DFT results

zinc-blende GaAs (F-43m), Ga on As's site next to N on As's site, charge 0, spin 1, about Cs symmetry, nucleus: As with 4 Ga at 2.44 to 2.56 Å, 3.81 Å from the atom with the most spin, mean of 2 alike
functional: HSE06
remark: the ground state is unsure; the isotropic part lacks core polarization; in a test radical the isotropic part was over 25% off the all-electron value
isotropic ⁷⁵As hyperfine coupling a: 26.2 MHz
axial ⁷⁵As hyperfine coupling b (A∥ = a + 2b): 6.42 MHz